According to PBE+D4, hexagonal ordered K₀.₅Li₀.₅Te [P6₃/mmc] (under an applied pressure of 0.5 GPa) (remark: without LO-TO splitting) has a highest zone-center phonon frequency of 194 cm-1.
At the PET-OMat-S (machine-learned potential) level, tetragonal Bi1 Co1 S3 [P4mm] (+2% uniaxial strain parallel to [001]) (remark: doubtful: it relaxed to a cell whose proportions differ from the given one's by over 8%) shows an energy relative to the unstrained cell of 0.839 meV/atom and a uniaxial stress, positive in tension of 0.642 GPa.